Simulation summary

Compound & Symmetry & Method & Theoretical energy gap [eV] \\
\hline
EuMoH5 & P21/m & r2SCAN & 0.00 \\
cubic Tl₂CaNiF₆ & Fm3̄m, cubic & HSE06 & 5.23 \\
tetragonal Rb₂TcIBr₅ & I4mm, tetragonal & HSE06 & 2.29 \\
orthorhombic Sr₂SnSbS₅ & Cmc2₁, orthorhombic & HSE06 & 0.00 \\